- monoclinic Pd7InBi2As2 in C2/m, No. 12: DFT (r2SCAN) states at the Fermi level per eV per atom of its element (As 4p) 0.53
- Sm2O2Te in I4/mmm: DFT (r2SCAN) electron density of states mass 5.9 m_e, effective density of conduction states at 300 K 3.6e+20 per cm³, distance to the next conduction band 1.24 eV, hole mass 0.49 m_e, hole density of states mass 2.7 m_e, effective density of valence states at 300 K 1.1e+20 per cm³
- triclinic C4H8Li2O8 in P-1, No. 2: r²SCAN+rVV10 gap slope with pressure -42.3 meV/GPa, theoretical gap slope with log volume 1.32 eV, theoretical least direct gap slope with log volume 1.91 eV, hydrostatic bulk modulus 31.3 GPa
- NaBi3O2(AsO4)2 in P1: DFT (r2SCAN) mean Bader charge (Na) 0.90 e, mean Bader charge (Bi) 2.02 e, mean Bader charge (As) 2.79 e, mean Bader charge (O) -1.25 e
- monoclinic Sc6AuAs2Se3 in C2/m, No. 12: DFT (r2SCAN) interband ε2 (3 eV) 6.7, interband ε2 (5 eV) 9.2
- trigonal Nb3Te4Se2 in P3m1, No. 156: r²SCAN+rVV10 volume 26.7 Å³ per atom
- ErCoSi2 in Cmcm: DFT (r2SCAN) colour CIELAB (L*) 69, colour CIELAB (a*) 3, colour CIELAB (b*) 0.00, colour CIELAB (C*) 3
- triclinic KIn2TiBr6 in P-1, No. 2: r²SCAN+U+rVV10 site moments (Ti) 0.88 μB